[r2SCAN+U] Mn2F5 (space group Cmcm): bulk elastic modulus = 79 GPa
[r2SCAN] SrScZrAs3 (space group P2_1/m): bulk elastic modulus = 77 GPa
[r2SCAN+U] Fe3GaRh2O9 (space group P6_3/mcm): bulk elastic modulus = 209 GPa
[r2SCAN+rVV10] Hf4MnCo3 (space group Im-3m): bulk elastic modulus = 162 GPa
[r2SCAN] Co2Ni (space group Pnma): bulk elastic modulus = 226 GPa
[r2SCAN+rVV10] NaTlBr4 (space group P2_1/c): bulk elastic modulus = 11 GPa
[r2SCAN] KBa3Ir2NbO12 (space group R3m): bulk elastic modulus = 117 GPa
[r2SCAN+U] Tm2CuO4 (space group I4/mmm): bulk elastic modulus = 173 GPa
[r2SCAN] Ta2NbC3 (space group Immm): bulk elastic modulus = 331 GPa
[r2SCAN+D4] phosphorus pentasulfide (P4S10) (space group Cc): bulk elastic modulus = 6 GPa
[PBEsol] YNi2Pd4 (space group Cmmm): bulk elastic modulus = 166 GPa
[r2SCAN] Fe3Co3Pt2 (space group Amm2): bulk elastic modulus = 206 GPa